Calculated properties

| formula | symmetry | system | method | remark | E_form [eV] |
|---|---|---|---|---|---|
| CaLaPt₂Ni₆B₂ | P6/mmm | point defect Ca_Pt[0], 36-atom simulation cell, with respect to the elemental phases | r2SCAN+rVV10 | - | 0.95 |
| MgCd2Zn5O8 | Pm | neutral O vacancy (site 3 of 8), 32-atom cell, from the pure elements | PBEsol | - | 1.90 |
| zinc(II) oxide (ZnO) | Pbca | point defect V_Zn[0], Zn-rich case, periodic cell with 32 atoms | PET-OMat-S (machine-learned potential) | - | 5.25 |
| AgAl | P21/m | neutral O interstitial, 32-atom cell, Ag-rich | SCAN+rVV10 | doubtful: it includes the strain energy of another functional's geometry | -3.41 |
| Ba₂AgZn₃In₄ | P4̄m2 | point defect Hᵢ[0], 30-atom simulation cell, with respect to the elemental phases | PBEsol | - | -0.13 |
| CuAlSnSe4 | Imma | neutral Se vacancy (next to 2 Al, 1 Cu and 1 Sn), 28-atom cell, from the pure elements | MACE-MPA-0 (machine-learned potential) | - | 1.44 |
| In₂Ga₆N₇Sb | Pm | point defect Liᵢ[0], 32-atom simulation cell, with respect to the elemental phases | SG4 | doubtful: it includes the strain energy of another functional's geometry | -0.48 |
| MoIr₂Al₈ | Immm | point defect V_Mo[0], 44-atom simulation cell, with respect to the elemental phases | PBEsol | - | 1.07 |
| Nb₂WReSe₈ | Pmm2 | point defect Re_Nb[0] (site 2 of 2), 24-atom simulation cell, with respect to the elemental phases | LDA | doubtful: it includes the strain energy of another functional's geometry | 1.03 |
| Cd₃S₂Se | P6₃mc | point defect Fᵢ[0], 36-atom simulation cell, with respect to the elemental phases | PBEsol | - | -1.40 |
| Mg₆AuBi₂ | P6̄2m | point defect Mg_Bi[0], 27-atom simulation cell, with respect to the elemental phases | r²SCAN | - | 1.77 |
| Mg₂CdZnTe₄ | R3m | point defect V_Te[0] (next to 1 Cd and 3 Zn), 32-atom simulation cell, with respect to the elemental phases | r2SCAN+SOC | doubtful: it includes the strain energy of another functional's geometry | 3.03 |
| Pt3Cu | C2/m | neutral N interstitial, 36-atom cell, Pt-rich | r2SCAN+D3(BJ) | - | 2.57 |
| La₂ZnPtO₆ | R3̄ | point defect V_O[0], 30-atom simulation cell, with respect to the elemental phases | r2SCAN+rVV10 | - | 3.18 |
| Ga₈Te₄Se₃S | P1 | point defect V_Te[0] (site 1 of 4), 32-atom simulation cell, with respect to the elemental phases | rVV10 | - | 1.94 |
| MgCd₂ZnSe₄ | P4̄2m | point defect V_Zn[0], 32-atom simulation cell, with respect to the elemental phases | mBEEF | doubtful: it includes the strain energy of another functional's geometry | 4.05 |
| NiAuSn₄ | P4/mmm | point defect Cᵢ[0], 24-atom simulation cell, with respect to the elemental phases | BEEF-vdW | doubtful: it includes the strain energy of another functional's geometry | 3.49 |
| Ge5Si3 | P-4m2 | neutral Si-on-Ge antisite (site 1 of 3), 32-atom cell, Ge-rich | HSE06 | doubtful: it includes the strain energy of another functional's geometry | -0.03 |
| ZrPdNiSn | F-43m | neutral Sn vacancy, 32-atom cell, from the pure elements | SevenNet-0 (machine-learned potential) | - | 1.27 |
| LaY2Fe9 | R-3m | neutral Fe-on-Y antisite, 36-atom cell, from the pure elements | SCAN+rVV10 | doubtful: it includes the strain energy of another functional's geometry | 0.24 |
| MgIr₂ | P6₃/mmc | point defect V_Ir[0] (12-fold site), Ir-rich case, periodic cell with 36 atoms | r²SCAN | - | 1.23 |
| SnPt₂S₄Se₂ | P3m1 | point defect V_S[0] (site 2 of 4), 36-atom simulation cell, with respect to the elemental phases | rVV10 | - | 1.90 |
| RhPdNiAl | F4̄3m | point defect Ni_Pd[0], 32-atom simulation cell, with respect to the elemental phases | r²SCAN | - | 0.32 |
| Ga₅N₂As₃ | C2 | point defect V_As[0] (site 1 of 2), 30-atom simulation cell, with respect to the elemental phases | r²SCAN | - | 3.52 |